hybrid DFT (HSE06) predicts that Mg(Hf)-N(O) in monoclinic hafnium(IV) oxide has a complex binding energy (Mg(Hf)^{0} + N(O)^{2+} ⇌ (Mg(Hf)-N(O))^{2+}, positive means attraction) of 3.39 eV, a complex binding energy (Mg(Hf)^{2-} + N(O)^{2+} ⇌ (Mg(Hf)-N(O))^{0}, positive means attraction) of 1.82 eV and a complex binding energy (Mg(Hf)^{2-} + N(O)^{1-} ⇌ (Mg(Hf)-N(O))^{3-}, positive means attraction) of -0.75 eV.